r²SCAN+rVV10 with HSE06 band edges run on film of cubic BN(110) on cubic PbSe(110) finished: valence band offset of the film with respect to the substrate = -2.40 eV
r²SCAN+rVV10 with HSE06 band edges run on Immm K2PtS2(011) on P63/mmc WS2(0001) finished: valence band offset of the film with respect to the substrate = 0.55 eV, conduction band offset of the film with respect to the substrate = 1.45 eV